DFT results

We ran r2SCAN on PrCd3P3 [P63/mmc] (remark: 4f levels left out) and found that its dE_g/dP is -28.6 meV/GPa, its computed slope of E_g versus the natural logarithm of volume is 1.92 eV, its computed derivative of the smallest direct gap with respect to ln V is -3.02 eV and its modulus of hydrostatic compression is 67.0 GPa.
When La4N2Se3 [C2/m] is calculated with r2SCAN+rVV10, the dE_g/dP is -117 meV/GPa, the computed slope of E_g versus the natural logarithm of volume is 5.05 eV and the modulus of hydrostatic compression is 43.3 GPa.
We ran r2SCAN+rVV10 on C27H29NO6S [P1, #1] and found that its dE_g/dP is 13.9 meV/GPa, its computed slope of E_g versus the natural logarithm of volume is -0.17 eV, its computed derivative of the smallest direct gap with respect to ln V is -0.26 eV and its modulus of hydrostatic compression is 12.5 GPa.
We ran r2SCAN on SmBi2O4Cl [P4/mmm] (remark: 4f levels left out) and found that its dE_g/dP is -21.3 meV/GPa, its computed slope of E_g versus the natural logarithm of volume is 1.44 eV, its computed derivative of the smallest direct gap with respect to ln V is 2.42 eV and its modulus of hydrostatic compression is 67.9 GPa.
When TaCu4Au [F-43m, #216] is calculated with r2SCAN, the dE_g/dP is 4.5 meV/GPa, the computed slope of E_g versus the natural logarithm of volume is -0.90 eV, the computed derivative of the smallest direct gap with respect to ln V is -1.58 eV and the modulus of hydrostatic compression is 198 GPa.
When Mg2ZnO3 [Cc, #9] is calculated with r2SCAN, the dE_g/dP is 27.0 meV/GPa, the computed slope of E_g versus the natural logarithm of volume is -3.59 eV, the computed derivative of the smallest direct gap with respect to ln V is -3.77 eV and the modulus of hydrostatic compression is 133 GPa.
We ran r2SCAN+rVV10 on C6H11N2O4P [P-1] and found that its dE_g/dP is -384 meV/GPa, its computed slope of E_g versus the natural logarithm of volume is 3.75 eV, its computed derivative of the smallest direct gap with respect to ln V is 0.95 eV and its modulus of hydrostatic compression is 9.8 GPa.
When BaSrSn2Se4 [P2/m, #10] is calculated with r2SCAN+rVV10, the dE_g/dP is -25.4 meV/GPa, the computed slope of E_g versus the natural logarithm of volume is 1.23 eV, the computed derivative of the smallest direct gap with respect to ln V is 1.23 eV and the modulus of hydrostatic compression is 48.5 GPa.
We ran r2SCAN+U on YFeO4 [I41/amd] and found that its dE_g/dP is 5.7 meV/GPa, its computed slope of E_g versus the natural logarithm of volume is -0.68 eV, its computed derivative of the smallest direct gap with respect to ln V is -1.19 eV, its logarithmic volume derivative of the magnetic moment is 0.30 and its modulus of hydrostatic compression is 120 GPa.
When YAgTeS [R-3m, #166] is calculated with r2SCAN+rVV10, the dE_g/dP is 14.1 meV/GPa, the computed slope of E_g versus the natural logarithm of volume is -0.92 eV, the computed derivative of the smallest direct gap with respect to ln V is -0.75 eV and the modulus of hydrostatic compression is 65.5 GPa.
When inverse spinel magnesium orthostannate [Imma, #74] is calculated with r2SCAN, the dE_g/dP is 37.6 meV/GPa, the computed slope of E_g versus the natural logarithm of volume is -5.49 eV, the computed derivative of the smallest direct gap with respect to ln V is -5.55 eV and the modulus of hydrostatic compression is 146 GPa.
We ran r2SCAN+rVV10 on K2ZrS4 [Pbca, #61] and found that its dE_g/dP is -27.7 meV/GPa, its computed slope of E_g versus the natural logarithm of volume is 0.69 eV, its computed derivative of the smallest direct gap with respect to ln V is 0.52 eV and its modulus of hydrostatic compression is 24.8 GPa.
We ran r2SCAN+U on BaYCuFeO5 [P4mm, #99] and found that its dE_g/dP is 4.5 meV/GPa, its computed slope of E_g versus the natural logarithm of volume is -0.47 eV, its logarithmic volume derivative of the magnetic moment is 0.12 and its modulus of hydrostatic compression is 105 GPa.
We ran r2SCAN+U on monoclinic manganese metagermanate and found that its dE_g/dP is -15.0 meV/GPa, its computed slope of E_g versus the natural logarithm of volume is 1.65 eV, its logarithmic volume derivative of the magnetic moment is 0.08 and its modulus of hydrostatic compression is 110 GPa.
When K2SrP4O12 [I-4, #82] is calculated with r2SCAN, the dE_g/dP is 113 meV/GPa, the computed slope of E_g versus the natural logarithm of volume is -3.22 eV, the computed derivative of the smallest direct gap with respect to ln V is -2.85 eV and the modulus of hydrostatic compression is 28.5 GPa.
We ran r2SCAN on KMg(NH)(NH2) [Pnma, #62] and found that its dE_g/dP is 215 meV/GPa, its computed slope of E_g versus the natural logarithm of volume is -3.78 eV, its computed derivative of the smallest direct gap with respect to ln V is -3.78 eV and its modulus of hydrostatic compression is 17.6 GPa.
When copper(II) ultraphosphate (CuP4O11) [P-1, #2] is calculated with r2SCAN, the dE_g/dP is -17.9 meV/GPa, the computed slope of E_g versus the natural logarithm of volume is 0.59 eV, the computed derivative of the smallest direct gap with respect to ln V is 0.68 eV, the logarithmic volume derivative of the magnetic moment is -0.02 and the modulus of hydrostatic compression is 32.8 GPa.
When BaNiMo2O8 [R-3, #148] is calculated with r2SCAN+U, the dE_g/dP is -45.5 meV/GPa, the computed slope of E_g versus the natural logarithm of volume is 2.13 eV, the computed derivative of the smallest direct gap with respect to ln V is 1.49 eV, the logarithmic volume derivative of the magnetic moment is 0.00 and the modulus of hydrostatic compression is 46.9 GPa.
When Sr3PtGa10O20 [C2/m, #12] is calculated with r2SCAN, the dE_g/dP is 33.2 meV/GPa, the computed slope of E_g versus the natural logarithm of volume is -3.45 eV, the computed derivative of the smallest direct gap with respect to ln V is -6.95 eV and the modulus of hydrostatic compression is 104 GPa.
When Cs2ThI5Cl [I4mm, #107] is calculated with r2SCAN+rVV10, the dE_g/dP is -203 meV/GPa, the computed slope of E_g versus the natural logarithm of volume is 2.47 eV, the computed derivative of the smallest direct gap with respect to ln V is 2.47 eV and the modulus of hydrostatic compression is 12.1 GPa.
We ran r2SCAN+rVV10 on C14H14CdO8 [P-1, #2] and found that its dE_g/dP is -107 meV/GPa, its computed slope of E_g versus the natural logarithm of volume is 2.05 eV, its computed derivative of the smallest direct gap with respect to ln V is 1.38 eV and its modulus of hydrostatic compression is 19.2 GPa.
When Ba4La2Cu6O13 [Fmmm] is calculated with r2SCAN, the dE_g/dP is 5.7 meV/GPa, the computed slope of E_g versus the natural logarithm of volume is -0.59 eV, the logarithmic volume derivative of the magnetic moment is 1.54 and the modulus of hydrostatic compression is 104 GPa.
When gadolinium digermanate (Gd2Ge2O7) [P4_12_12, #92] is calculated with r2SCAN, the dE_g/dP is 30.0 meV/GPa, the computed slope of E_g versus the natural logarithm of volume is -4.28 eV, the computed derivative of the smallest direct gap with respect to ln V is -4.28 eV, the logarithmic volume derivative of the magnetic moment is 0.02 and the modulus of hydrostatic compression is 143 GPa.
We ran r2SCAN+U on GeV2O4F2 [Pnma, #62] and found that its dE_g/dP is -9.8 meV/GPa, its computed slope of E_g versus the natural logarithm of volume is 1.14 eV, its computed derivative of the smallest direct gap with respect to ln V is 1.14 eV, its logarithmic volume derivative of the magnetic moment is 0.12 and its modulus of hydrostatic compression is 116 GPa.